B3LYP-D4/C-PCM with no outer waters run on [Zn(CH4N2O)(H2O)5]²⁺ complex in water, octahedral, singlet, ligand bound by 1 carbonyl O; ligand, in any protonation state: urea finished: maximum harmonic vibrational wavenumber = 3827 cm-1
B3LYP-D4/C-PCM with no outer waters run on aqueous [In(C2O4)3]³⁻ ion, distorted octahedral, singlet, ligand bound by 6 carboxyl O; ligand, in any protonation state: oxalate finished: maximum harmonic vibrational wavenumber = 1689 cm-1
B3LYP-D4/C-PCM with no outer waters run on aqueous [CeF4(OH)(H2O)]²⁻, octahedral, doublet finished: maximum harmonic vibrational wavenumber = 3861 cm-1
B3LYP-D4/C-PCM with no outer waters run on Hf(C2H4NO2)(OH)5²⁻ (aq), pentagonal bipyramidal, singlet, ligand bound by 1 amine N and 1 carboxyl O; ligand, in any protonation state: glycinate finished: maximum harmonic vibrational wavenumber = 3838 cm-1
B3LYP-D4/C-PCM with no outer waters run on aqueous [Cu(C2H7NO)(OH)], linear, singlet, ligand bound by 1 amine N, protonated at alcohol O; ligand, in any protonation state: ethanolamine finished: maximum harmonic vibrational wavenumber = 3801 cm-1
B3LYP-D4/C-PCM with no outer waters run on [Sn(C6H5N3)(H2O)3]²⁺ complex in water, distorted seesaw, singlet, ligand bound by 1 ring N, protonated at ring N; ligand, in any protonation state: benzotriazole finished: maximum harmonic vibrational wavenumber = 3813 cm-1
B3LYP-D4/C-PCM with no outer waters run on aqueous C6H5NO2, singlet, protonated at ring N; ligand, in any protonation state: picolinate finished: maximum harmonic vibrational wavenumber = 3461 cm-1
B3LYP-D4/C-PCM with no outer waters run on [TeO(H3SiO4)(OH)4]⁻ in aqueous solution, octahedral, singlet, ligand bound by 1 O, protonated at O ×3; ligand, in any protonation state: silicate finished: maximum harmonic vibrational wavenumber = 3810 cm-1